beta-Ga2O3, complex formed by S replacing O and Fe replacing Ga (S_O–Fe_Ga), ground-state structure at each charge state q; HSE (remark: the supercell may bias an open shell's anisotropy; not checked against measurements); (+2/0) charge transition level above the VBM at -1.5% hydrostatic volume change: 1.607 eV; (+2/0) charge transition level above the VBM at +1.5% hydrostatic volume change: 1.604 eV; (+2/0) charge transition level above the VBM at -2% biaxial strain in the (001) plane: 1.606 eV; (+2/0) charge transition level above the VBM at +2% biaxial strain in the (001) plane: 1.507 eV; ε(+2/0) − E_VBM under [100] uniaxial stress at -1% strain: 1.621 eV; ε(+2/0) − E_VBM under [100] uniaxial stress at +1% strain: 1.583 eV
α-quartz SiO2, complex formed by H in an interstitial position and Mg replacing Si (H_i–Mg_Si), ground-state structure at each charge state q; HSE (remark: the supercell may bias an open shell's anisotropy; not checked against measurements); (0/-1) charge transition level above the VBM at -1.5% hydrostatic volume change: 1.965 eV; (0/-1) charge transition level above the VBM at +1.5% hydrostatic volume change: 2.022 eV; (0/-1) charge transition level above the VBM at -2% biaxial strain in the (001) plane: 1.920 eV; (0/-1) charge transition level above the VBM at +2% biaxial strain in the (001) plane: 2.094 eV; (0/-1) charge transition level above the VBM at -1% strain under uniaxial stress along [100], most favorable defect orientation: 1.988 eV; (0/-1) charge transition level above the VBM at +1% strain under uniaxial stress along [100], most favorable defect orientation: 2.012 eV
sinoite (Si2N2O), complex formed by a N-on-O antisite and B replacing Si (N_O–B_Si), ground-state structure at each charge state q; HSE (remark: the supercell may bias an open shell's anisotropy; not checked against measurements); (+1/0) charge transition level above the VBM at -1.5% hydrostatic volume change: 0.826 eV; (+1/0) charge transition level above the VBM at +1.5% hydrostatic volume change: 0.929 eV; (+1/0) charge transition level above the VBM at -2% biaxial strain in the (001) plane: 0.803 eV; (+1/0) charge transition level above the VBM at +2% biaxial strain in the (001) plane: 1.139 eV; ε(+1/0) − E_VBM under [100] uniaxial stress at -1% strain: 0.857 eV; ε(+1/0) − E_VBM under [100] uniaxial stress at +1% strain: 0.894 eV
beta-Si3N4 (P63/m), Al on Si's site next to Si on N's site, in its lowest form at each charge; HSE (remark: the pair may not be bound; not checked against measurements); (+2/0) charge transition level above the VBM at -1.5% hydrostatic volume change: 1.946 eV; (+2/0) charge transition level above the VBM at +1.5% hydrostatic volume change: 1.717 eV; (+2/0) charge transition level above the VBM at -2% biaxial strain in the (001) plane: 2.173 eV; (+2/0) charge transition level above the VBM at +2% biaxial strain in the (001) plane: 1.499 eV; (+2/0) charge transition level above the VBM at -1% strain under uniaxial stress along [100], most favorable defect orientation: 1.958 eV; (+2/0) charge transition level above the VBM at +1% strain under uniaxial stress along [100], most favorable defect orientation: 1.832 eV
monoclinic HfO2 (P21/c), Ba on Hf's site next to interstitial H, in its lowest form at each charge; HSE (remark: not checked against measurements); (-1/-3) charge transition level above the VBM at -1.5% hydrostatic volume change: 4.408 eV; (-1/-3) charge transition level above the VBM at +1.5% hydrostatic volume change: 4.372 eV; (-1/-3) charge transition level above the VBM at +2% biaxial strain in the (001) plane: 4.421 eV; ε(-1/-3) − E_VBM under [100] uniaxial stress at +1% strain: 4.363 eV
4H-SiC (P63mc), As on Si's site next to P on Si's site, in its lowest form at each charge; HSE (remark: the pair may not be bound; its two charges lie on unlike sites or axes; not checked against measurements); (+2/0) charge transition level above the VBM at -1.5% hydrostatic volume change: 2.890 eV; (+2/0) charge transition level above the VBM at +1.5% hydrostatic volume change: 2.762 eV; (+2/0) charge transition level above the VBM at -2% biaxial strain in the (001) plane: 2.872 eV; (+2/0) charge transition level above the VBM at +2% biaxial strain in the (001) plane: 2.535 eV; (+2/0) charge transition level above the VBM at -1% strain under uniaxial stress along [100], most favorable defect orientation: 2.758 eV; (+2/0) charge transition level above the VBM at +1% strain under uniaxial stress along [100], most favorable defect orientation: 2.734 eV
zircon-type HfSiO4, complex formed by Ti replacing Hf and a Si-on-Hf antisite (Ti_Hf–Si_Hf), ground-state structure at each charge state q; HSE (remark: the supercell may bias an open shell's anisotropy; it may have changed its form; not checked against measurements); (+1/0) charge transition level above the VBM at -1.5% hydrostatic volume change: 0.831 eV; (+1/0) charge transition level above the VBM at -2% biaxial strain in the (001) plane: 0.739 eV
baddeleyite (ZrO2), vanadium replacing Zr, ground-state structure at each charge state q; HSE (remark: the supercell may bias an open shell's anisotropy; not checked against measurements); (+1/0) charge transition level above the VBM at -1.5% hydrostatic volume change: 1.750 eV; (+1/0) charge transition level above the VBM at +1.5% hydrostatic volume change: 1.825 eV; (+1/0) charge transition level above the VBM at -2% biaxial strain in the (001) plane: 1.990 eV; (+1/0) charge transition level above the VBM at +2% biaxial strain in the (001) plane: 1.716 eV; ε(+1/0) − E_VBM under [100] uniaxial stress at -1% strain: 1.825 eV; ε(+1/0) − E_VBM under [100] uniaxial stress at +1% strain: 1.751 eV
c-BN, complex formed by Mg replacing B and Mg replacing B (Mg_B–Mg_B), ground-state structure at each charge state q; HSE (remark: not checked against measurements); (0/-1) charge transition level above the VBM at -1.5% hydrostatic volume change: 0.536 eV; (0/-1) charge transition level above the VBM at +1.5% hydrostatic volume change: 0.506 eV; defect level (0/-1) above Ev with -2% biaxial strain in the (001) plane, in the energetically preferred orientation: 0.458 eV; defect level (0/-1) above Ev with +2% biaxial strain in the (001) plane, in the energetically preferred orientation: 0.332 eV; (0/-1) charge transition level above the VBM at -1% strain under uniaxial stress along [110], most favorable defect orientation: 0.453 eV; (0/-1) charge transition level above the VBM at +1% strain under uniaxial stress along [110], most favorable defect orientation: 0.460 eV